* amorphous SiO2 slab bearing 4.1 OH per square nanometer of surface, band of the bend of OH bonded to Si (mixed with the Si-O stretch of OH bonded to Si; the 3rd highest in wavenumber of 4 such; 2 modes per cell), cell covering 1.5 square nanometres: r2SCAN+rVV10 (remark: one small patch, and a learned potential made the glass) share of the named motion in the band 49 %